DFT results

ωB97X-D3(BJ) predicts that the transition state of the gas-phase protolysis Zn(C2H5)(NH2) + NH3 → Zn(NH2)2 + C2H6 (singlet path) has a length of the breaking Zn–C bond of 2.24 Å, a Zn-C Mayer bond order (breaking bond) of 0.48, a length of the breaking H–N bond of 1.32 Å, a H-N Mayer bond order (breaking bond) of 0.41, a Zn···N separation in the nascent bond of 2.00 Å and a Mayer bond order of the forming Zn-N bond of 0.58.